Q: What does r²SCAN ΔSCF on r²SCAN+rVV10 geometries give for a C atom (in C9H23Al2O2; bonded to 3 H and C; one of 4 alike) of the adsorbed product of the step O-SiMe3* + [AlMe2(OiPr)]2 → O-Al2Me3(OiPr)2* + SiMe4 (earlier: SiMe3(NMe2) binds at O-H and loses NMe2 as HNMe2) on (101) face of alpha-cristobalite SiO2 carrying 4.9 hydroxyls per square nanometre as single silanols (at a coverage of 0.61/nm²) (remark: its lab check passed, but had no case like this; the product may have lower forms)?
A: The E_B(C 1s) (adsorbate-free surface E_vac = 0, calibrated to one experimental line) is 290.37 eV.